Computed values

crystal & space group & case & theory & remark & result \\
\hline
Mg$_{3}$NP & Pnma, No. 62 & (100) facet, thickness t = 5.9 Å & DFT-LDA & - & electron affinity (EA) 2.45 eV \\
Ti$_{3}$CoAl$_{4}$ & P3m1, No. 156 & neutral Co-on-Ti antisite defect (site 2 of 3), supercell size: 32 atoms & DFT (PBEsol) & - & avg. 1NN radial relaxation around the defect (+ outward, − inward) -0.058 angstrom; max. displacement of host atoms 0.146 angstrom \\
Ni$_{2}$In$_{3}$ & P-3m1, No. 164 & (10-10) facet, thickness t = 11.5 Å & PW91 & doubtful: it includes the strain energy of another functional's geometry & specific surface energy 1.13 J m⁻² \\
Ta$_{2}$W & P4/mmm, No. 123 & neutral W-on-Ta antisite defect (next to 8 Ta), W-rich environment, 24 atoms per supercell & MACE-MPA-0 (machine-learned potential) & - & defect formation enthalpy ΔH$_{f}$ -0.28 eV \\
magnesium sulphide & P6$_{3}$mc, No. 186 & (10-10) facet, thickness t = 7.0 Å & HSE06@PBE & - & calculated electronic band gap 3.78 eV \\
ordered AlSb$_{0.5}$P$_{0.5}$ & P-4m2, No. 115 & - & PBE0 & - & calculated largest energy gap near the Fermi level 2.100 eV; calculated energy gap between occupied and unoccupied states 2.100 eV \\
Sc2VN3 & P-3m1 & - & DFT-LDA & - & average volume per atom 9.8 Å³/atom \\
Si$_{2}$CGe & R3m, No. 160 & - & DFT (r2SCAN) & - & a 3.455 angstrom; lattice parameter c 17.65 angstrom \\
CoNiGe$_{2}$Si$_{2}$ & R3m, No. 160 & (11-20) facet, thickness t = 7.8 Å & DFT (PBE) & - & vacuum work function 4.83 eV \\
NiAs-type CrTe & P63/mmc & (10-10) surface, 14.3 Å film & DFT (PBE) & - & ⟨d$_{NN}$⟩ 2.830 angstrom; separation of the film's two opposite outermost atomic planes 13.17 angstrom; shortest nearest-neighbor distance 2.822 angstrom \\
ordered Si$_{0.5}$Ge$_{0.25}$Sn$_{0.25}$ & P3m1, No. 156 & (11-20) facet, 4.1 Å thick hydrogen-passivated film & DFT (r2SCAN) & - & electron affinity (EA) 2.61 eV \\
chalcopyrite CuInSe2 & I-42d & Si substituting for In, 25% Si & DFT (r2SCAN) & - & a 5.772 angstrom; lattice parameter c 11.55 angstrom; average bond length at the dopant site (4 nearest neighbors) 2.480 angstrom; volumetric strain based on volume per atom -2.130 % \\